crystal & space group & system & theory & remark & ε(0) & measured \\
\hline
Cs2SbOF5 & I4mm & on the lattice of Cs2BiOF5 & DFT (PBEsol) & - & 8.4 & - \\
SrCa5O6 & C2/m & - & DFT (PBEsol) & - & 17.4 & - \\
CdGeTeO$_6$ & P312, No. 149 & - & DFT (PBEsol) & - & 11.3 & - \\
Cd2BiSbO6 & R-3 & - & DFT (PBEsol) & - & 33.2 & - \\
Nb$_2$O$_5$ (niobium(V) oxide) & C2/m, No. 12 & +1.6% strain along the [100] axis, no transverse cell relaxation & DFT (PBEsol) & - & 35.6 & unstrained Nb2O5 (amorphous): static permittivity 40 \\
wurtz-stannite Ag$_2$CdSiS$_4$ & - & - & DFT (r2SCAN) & - & 8.8 & - \\
BaCa$_2$SeO$_6$ & R$\bar{3}$, No. 148 & +2% biaxial strain parallel to (0001) & DFT (r2SCAN) & - & 14.2 & - \\
LiMgH$_3$ & R3c, No. 161 & - & r²SCAN+D3(BJ) & - & 9.7 & - \\
RbAlTe$_2$ & C2/c, No. 15 & - & DFT (PBEsol) & - & 9.8 & - \\
BeO2 & Pa-3 & - & r²SCAN+D3(BJ)-ATM & - & 14.8 & - \\
CdZn$_5$SSe$_5$ & Pm, No. 6 & - & DFT (PBEsol) & doubtful & 10.4 & - \\
AlInWO6 & P312 & +2% biaxial strain in the (10-10) plane & DFT (PBEsol) & doubtful: two programs disagree under PBEsol & 34.5 & - \\
Cs$_2$HgGeSe$_4$ & I$\bar{4}$2m, No. 121 & uniaxial [110] strain of -1.2% & DFT (r2SCAN) & - & 9.6 & - \\
monoclinic zirconium molybdate & C2/c, No. 15 & uniaxial [100] strain of +1% & DFT (PBEsol) & - & 14.1 & - \\
CuPS3 & P42/mnm & +2.4% uniaxial strain along [001] & DFT (r2SCAN) & - & 8.6 & - \\
CsGaPH & P3m1, No. 156 & - & DFT (LDA) & - & 11.4 & - \\
SrCaO2 & R-3m & - & DFT (PBEsol) & - & 17.6 & - \\
Mg4InGaAs2N8 & Pm & on the lattice of Mg4InGaSb2N8 & DFT (PBEsol) & - & 11.4 & - \\
MgLaCuP$_2$ & P3m1, No. 156 & - & DFT (r2SCAN) & - & 20.1 & - \\
Ba2Ga2TaNbO10 & P-1 & - & DFT (r2SCAN) & - & 31.5 & - \\
Na$_2$SrSnS$_4$ & I$\bar{4}$2m, No. 121 & - & DFT (r2SCAN) & - & 15.8 & - \\
TlHF2 & R-3m & +1% uniaxial strain along [0001] & DFT (r2SCAN) & doubtful: two programs disagree under PBEsol & 24.7 & - \\
CaB$_2$GeO$_6$ & R$\bar{3}$, No. 148 & - & DFT (PBEsol) & - & 9.4 & - \\
MgS (magnesium sulphide) & R3m, No. 160 & - & DFT (r2SCAN) & - & 6.3 & MgS (rock salt, Fm-3m): static permittivity 11 \\
MgAg$_2$SiSSe$_3$ & Cm, No. 8 & - & DFT (PBEsol) & doubtful & 9.7 & - \\
KSbTe$_2$ & R$\bar{3}$m, No. 166 & - & DFT (PBEsol) & doubtful & 35.7 & - \\
AlSbO$_4$ (aluminum antimonate) & P2$_1$/c, No. 14 & - & DFT (PBEsol) & - & 12.0 & AlSbO4 (P42/mnm): static permittivity 6.3 (ceramic, at 4 GHz) \\
Al$_3$P$_2$As & P6$_3$mc, No. 186 & - & DFT (PBEsol) & - & 10.9 & - \\
wurtzite zinc telluride & - & -1.2% biaxial strain parallel to (10$\bar{1}$0) & DFT (PBEsol) & - & 10.9 & unstrained ZnTe (zincblende, F-43m): static permittivity 9.86 (infrared lattice spectra) \\
Na$_3$ReO$_4$ & I$\bar{4}$2m, No. 121 & - & DFT (LDA) & - & 8.4 & - \\
Ba2GaNbO6 & Fm-3m & - & DFT (PBEsol) & - & 31.2 & - \\
K$_2$CdGeS$_4$ & C2, No. 5 & cell parameters taken from K$_2$CdSnS$_4$ & DFT (PBEsol) & - & 11.3 & - \\